GaN, Sn$_{Ga}$–Li$_{Ga}$ complex, charge 0, spin 1/2, about C1 symmetry, nucleus: Li with 4 N at 1.94 to 2.34 Å, part of the defect, 2.34 Å from the atom with the most spin by DD-PBE0 on HSE06 geometries → isotropic hyperfine constant a(⁷Li) -5.52 MHz, dipolar HFCC A$_{dip}$ of ⁷Li (A∥ = A$_{iso}$ + 2A_dip) 2.86 MHz, ⁷Li quadrupole coupling constant (QCC) -0.35 MHz, atomic spin population (Voronoi partitioning) 0.024 electrons
α-quartz SiO2 (P3221), Zr on Si's site next to interstitial Li, charge 0, spin 1/2, about C2 symmetry, nucleus: Li with 4 O at 1.82 to 2.00 Å and 1 Si at 2.59 Å, part of the defect, 2.91 Å from the atom with the most spin by PBEsol on HSE06 geometries → isotropic hyperfine constant a(⁷Li) 13.1 MHz, dipolar HFCC A$_{dip}$ of ⁷Li (A∥ = A$_{iso}$ + 2A_dip) 0.69 MHz, ⁷Li quadrupole coupling constant (QCC) -0.15 MHz, atomic spin population (Voronoi partitioning) 0.009 electrons
monoclinic Ga$_{2}$O$_{3}$, N$_{O}$–Li$_{Ga}$ complex, charge +2, spin 1/2, on the Ga site with 4 O at a mean 1.84 Å and the O site with 3 Ga at a mean 1.87 Å, about C1 symmetry, nucleus: Li with 4 O at 1.73 to 2.12 Å, 1 N at 2.15 Å and 1 Ga at 2.42 Å, part of the defect, 2.15 Å from the atom with the most spin by HSE06 → isotropic hyperfine constant a(⁷Li) -6.24 MHz, dipolar HFCC A$_{dip}$ of ⁷Li (A∥ = A$_{iso}$ + 2A_dip) 2.29 MHz, ⁷Li quadrupole coupling constant (QCC) 0.25 MHz, quadrupolar asymmetry parameter η$_{Q}$ 0.65, atomic spin population (Voronoi partitioning) 0.017 electrons, site-projected net spin of s character (PAW sphere) -0.001 electrons